Calculated properties

Within rev-vdW-DF2, a sheet of InSnTe (R-3m) (2 layers) is found to have a cleavage energy of 0.24 J/m².
the (001) TiSiO₄ surface (P2₁/c) (9.5 Å thick film) was studied in HSE, where its calculated lowest direct band-gap energy E_dir equals 3.776 eV.
Ta₂CoIrGe₂ (Cmm2) was studied in HSE (remark: doubtful: it includes the strain energy of another functional's geometry), where its enthalpy of formation equals -0.20 eV atom⁻¹.
Mg₃HfAu₄ (P4/mmm) was studied in MS-PBEl (remark: doubtful: it includes the strain energy of another functional's geometry), where its enthalpy of formation equals -0.65 eV atom⁻¹.
A (100) thin film of Ti₂Pd₂In (slab thickness of about 11 Å, surface indexed in the ordered cell) was studied in PBEsol+DMFT, where its long-time d-shell moment in the paramagnet (maximum over sites) equals 0.643 μB, its largest unscreened (instantaneous) d-shell local moment equals 1.736 μB and its quasiparticle mass enhancement equals 1.361.
Within GAM, the (100) surface of CsHIF7 (P-1) (10.2 Å film) is found to have a calculated band gap of 4.64 eV.
Mg2InCr3S8 (R-3m) was studied in HSE (remark: not the ground state), where its calculated max. energy gap near EF equals 2.256 eV, its calculated E_LUMO − E_HOMO equals 2.256 eV and its maximum site-projected spin moment equals 3.058 μB.
Within DSH, Pb₂Cd₂S₃Te (Pm) is found to have a calculated max. energy gap near EF of 1.998 eV and a calculated E_LUMO − E_HOMO of 1.998 eV.
Ti₂Nb₂NiCu₃ (Pmm2) was studied in GGA-PBEsol, where its density of electronic states g(E) within roughly 0.4 eV on either side of the Fermi level equals 0.634 states/eV per atom.
Within rev-vdW-DF2, RhSb₃S₈ (R-3m) is found to have an average volume per atom of 21.9 Å³ per atom.
the (11-20) hexagonal Gd₂O₃ surface (P-3m1) (7.4 Å thick film) was studied in HSE, where its maximum site-projected spin moment equals 6.907 μB.
The (110) surface of CoNi3Cu2 (P4mm) (3.5 Å film) was studied in GGA-PBEsol, where its work function Φ equals 4.95 eV.
the (101) LaTaO₄ surface (I4₁/a) (14.6 Å thick film) was studied in GGA-PBEsol, where its surface formation energy equals 0.96 J/m².
Within GGA-PBEsol, the (10-10) AuPd₂InSn₂ surface (P-3m1) (7.9 Å thick film) is found to have a surface formation energy of 0.68 J/m².
Ir substituting for Ge in Zr3GeO8 (I-42m) (1 in 4) was studied in HSE, where its ΔE_sub equals 5.28 eV.
Li₂VF₆ (P4₂/mnm) was studied in WC, where its calculated max. energy gap near EF equals 3.116 eV and its calculated E_LUMO − E_HOMO equals 0.112 eV.